Computed values

[GGA-PBEsol] potassium hexafluoroiridate(V), slab model of the (11-20) surface, ca. 8 Å thick, in the ordered crystal's own setting, outermost F sites occupied by Br: CBM depth below vacuum = 5.57 eV
[GGA-PBEsol] Ti5Mo(110) (P-1), 5.3 Å thick: average DOS within approximately ±0.2 eV of the Fermi level = 1.384 states/eV per atom